DFT results

r2SCAN meta-GGA run on zirconium (Zr) in P6_3/mmc, pure shear stress on the (0001) plane in the [2-1-10] direction finished: strain normal to the plane (at 17.5% shear strain) = 0.3 %, strain normal to the plane (at 19.2% shear strain) = 0.3 %, strain normal to the plane (at 21% shear strain) = 0.3 %
r2SCAN meta-GGA run on platinum cobalt oxide (PtCoO2) in R-3m, delafossite structure, in shear on (0001) along [01-10], other stresses relaxed finished: strain normal to the plane (at 21% shear strain) = -1.0 %, strain normal to the plane (at 24.5% shear strain) = -1.2 %, strain normal to the plane (at 28% shear strain) = -1.2 %, strain normal to the plane (at 31.5% shear strain) = -1.1 %, strain normal to the plane (at 35% shear strain) = -0.7 %, strain normal to the plane (at 36.8% shear strain) = -0.2 %